| formula | symmetry | case | method | remark | result |
|---|---|---|---|---|---|
| a-InGaO (In:Ga = 1:1) | - | In atom (bonded to 5 O; 3.29 Å from the defect) at interstitial H (charge +1; as a hydroxyl; nearest metals Ga at 2.4 Å, In at 2.7 Å, Ga at 2.8 Å, In at 2.9 Å and In at 3.1 Å) | r²SCAN | not checked against measurements; a learned potential made the glass; includes a lasting rearrangement of the glass; without the cell's charged background, about 0.2 eV higher per unit of positive charge; with the core hole its sign may differ | In 1s binding energy shift in the initial-state approximation, relative to the In mean in the pristine film 0.78 eV; initial-state contribution to the In 1s binding energy shift, referenced to the same atom with no defect present -0.12 eV |
| ZnO:Ti (P6₃mc) with [Ti] = 8.8×10²⁰ cm⁻³ (2.08% of Zn sites) | - | periodic array of neutral dopants, at the undoped r2SCAN lattice, no spin-orbit coupling | r²SCAN | the same calculation in HSE06 missed its lab check; the Fermi level is uncertain | E<sub>F</sub> − E<sub>V</sub> 2.647 eV; shift of the absorption edge to higher energy 1.592 eV |
| zinc-blende aluminum monophosphide | F-43m, #216 | O substitutional on P (OP) | DD-RSH-CAM | this method missed its lab check on levels | zero-phonon energy for hole capture at a centre of charge 0 1.84 eV; reorganization energy for hole capture by the q = 0 defect 0.51 eV; average vibrational quantum for hole capture by a center of charge 0 37 meV; Huang–Rhys factor S (lower bound, hole capture, q = 0) 13.7; ΔE<sub>b</sub> (classical, nonradiative hole capture, q = 0) 0.85 eV; luminescence peak if a centre of charge 0 captures a hole radiatively 1.32 eV |
| the reaction cyclo[C(CHC)CCHCHCH]* → cyclo[CCCHCHCH]* + CHC* on Al-terminated RuAl(100) | - | - | rev-vdW-DF2 | not checked against measurements | reaction energy with each species adsorbed separately 0.14 eV |
| hydroxylated monoclinic ZrO2(-111), with 4.5 bridging OH per nm² | - | bis(ethylcyclopentadienyl)ruthenium adsorbed on a full inhibitor layer of bis(dimethylamino)dimethylsilane (bound by SiMe2(NMe2)2 + H* → SiC4H12N* + C2H7N; 2.3 per nm²), less one molecule per cell,, 1.33 nm² cell | r2SCAN+rVV10 | - | shortest distance from the molecule's C to the surface's Zr 3.24 Å; height of the precursor Ru atom above the topmost heavy atom of the undisturbed layer 0.8 Å; sum of the Bader net atomic charges over the adsorbed molecule 0.01 e |
| the gas-phase ion-pair formation e⁻ + ZnEt(nBu) → Zn(nBu)⁺ + C2H5⁻ + e⁻ | - | - | ωB97M-V//ωB97X-D3(BJ) | not checked against measurements | thermochemical onset at 0 K 9.85 eV |
| monoclinic HfO2 | P21/c | interstitial Ru, charge +2, spin 1, about Ci symmetry, nucleus: Hf with 7 O at 2.03 to 2.23 Å, 3.8 Å from the atom with the most spin, mean of 2 alike | r2SCAN on HSE06 geometries | the ground state is unsure | N↑ − N↓ in the atom's Voronoi cell 0.004 electrons |
| α-cristobalite SiO<sub>2</sub>(101) with 4.9 single Si-OH groups per nm² | - | reaction O-Mo(NMe2)3* + H2O → O-Mo(NMe2)2(OH)* + HNMe2 (co-reactant's ligand exchange; following O-H* + Mo(NMe2)4 → O-Mo(NMe2)3* + HNMe2; the grafted Mo is bonded to one O of the surface), 1.63 nm² cell | transition-state theory on ωB97M-V//r2SCAN+rVV10 with a CCSD(T) cluster correction | r2SCAN+rVV10 missed its lab check on barriers; a lower path may exist; the products lie above the transition state | lg(r/s⁻¹) per free surface site, gas → TS, 1 Torr, 100 °C 4.8; lg(r/s⁻¹) per free surface site, gas → TS, 1 Torr, 200 °C 4.0; lg(r/s⁻¹) per free surface site, gas → TS, 1 Torr, 300 °C 3.5; lg(r/s⁻¹) per free surface site, gas → TS, 1 Torr, 400 °C 3.1; log10 of the rate constant in s⁻¹ from the adsorbed state at 100 °C 8.9; log10 of the rate constant in s⁻¹ from the adsorbed state at 200 °C 9.5 |
| gas-phase dissociative electron attachment e⁻ + (CH2SiCl2)2 → C2H3Cl4Si2 (SMILES Cl[Si]1(Cl)[CH][Si](Cl)(Cl)C1) + H⁻ | - | parent molecule: 1,1,3,3-tetrachloro-1,3-disilacyclobutane | PBE0-D3(BJ)//ωB97X-D3(BJ) | not checked against measurements | thermochemical onset at 0 K 3.52 eV |
| isolated neutral Si–Lu atom pair | - | lowest electronic state found, spin-unrestricted | scalar-relativistic r2SCAN | - | ⟨S²⟩(R = 0.25 Å) 0.77; ⟨S²⟩(R = 0.3 Å) 0.77; ⟨S²⟩(R = 0.35 Å) 3.76; ⟨S²⟩(R = 0.4 Å) 3.76; ⟨S²⟩(R = 0.45 Å) 3.76; ⟨S²⟩(R = 0.5 Å) 3.76 |
| 4H-carborundum | - | W substitutional on Si (WSi), 4H polytype, charge +1, spin 1/2, on the quasi-cubic site of Si, about Cs symmetry, nucleus: Si with 4 C at 1.87 to 1.90 Å, 3.14 Å from the atom with the most spin, mean of 2 alike | DD-PBE0 on HSE06 geometries | the isotropic part lacks core polarization | Si-29 contact hyperfine constant -17.3 MHz; axial spin-dipolar term b of the ²⁹Si A-tensor (A∥ = a<sub>iso</sub> + 2b) -1.36 MHz |
| amorphous Si3N4 with 4.3 NH2 and 4.3 NH per nm² | - | pinacolborane adsorbed, 1.16 nm² cell | transition-state theory on optB88-vdW//r2SCAN+rVV10 | not checked against measurements; one patch of a glass that a learned potential made; the slab has a lower form | Arrhenius activation energy of molecular desorption at 250 °C 0.89 eV; log10 of the first-order rate constant for molecular desorption in s⁻¹ at 150 °C 7.7; log10 of the first-order rate constant for molecular desorption in s⁻¹ at 250 °C 9.8; log10 of the first-order rate constant for molecular desorption in s⁻¹ at 350 °C 11.1; log10 of the first-order rate constant for molecular desorption in s⁻¹ at 450 °C 12.1 |
| zinc-blende indium monophosphide | F-43m, #216 | Na substitutional on In (NaIn), in its lowest form at each charge | DD-r2SCAN | - | ε(-2/-1) − E<sub>v</sub> 0.56 eV; pressure derivative of the (-1/-2) level position above the valence-band maximum -3 meV/GPa; d[E<sub>C</sub> − ε(-1/-2)]/dP 91 meV/GPa |
| SrIn3 | P63/mmc | r2SCAN structure | r2SCAN with spin–orbit coupling | - | product of bulk resistivity and electron mean free path for current along a, with constant mean free path 17.7 ×10⁻¹⁶ Ω m²; resistivity–mean free path product for transport along c, constant-λ approximation 10.6 ×10⁻¹⁶ Ω m²; resistivity × mean free path (constant MFP, based on direction-averaged conductivity) 14.5 ×10⁻¹⁶ Ω m² |
| the aqueous equilibrium [Ru(H2O)6]³⁺ + C6H5O3⁻ ⇌ [Ru(C6H5O3)(H2O)4]²⁺ + 2 H2O | - | ligand, in any protonation state: maltolate | ωB97M-V/C-PCM//B3LYP-D4 with no outer waters | the same calculation in ωB97M-V/SMD missed its lab check | log stability constant (log₁₀ K) at 25 °C 43.2 |
| a-GaZnO (Ga:Zn = 1:2) | - | Zn atom (neighbours O at 1.94, 1.96, 1.98, 2.11 and 2.44 Å; nearest metal Zn at 2.69 Å; 4.85 Å from the defect) at an O vacancy (charge +1; the missing O was bonded to 1 Ga and 2 Zn; nearest metals Zn at 1.4 Å, Ga at 1.8 Å, Zn at 3.0 Å, Zn at 3.3 Å and Ga at 3.4 Å) | HSE06 on r2SCAN geometries | a learned potential made the glass; this form is never the stable one in HSE06 | integrated s spin density within the atom's PAW sphere 0.003 electrons; p component of the local spin magnetization in the PAW sphere 0.002 electrons; d spin density integrated over the atom's PAW sphere 0.002 electrons |